DFT results

the reaction CH2NH2* → CHNH2* + H* on N-terminated ε-TaN(10-11) was studied in harmonic transition-state theory on RPBE//rev-vdW-DF2, where its log10 of the rate constant of the forward reaction in s⁻¹ at 200 °C equals 5.1, its log10 of the rate constant of the forward reaction in s⁻¹ at 300 °C equals 6.4, its log10 of the rate constant of the forward reaction in s⁻¹ at 400 °C equals 7.4 and its common logarithm of the rate constant of the back reaction in s⁻¹ per site, at 300 °C and unit coverages equals 1.1.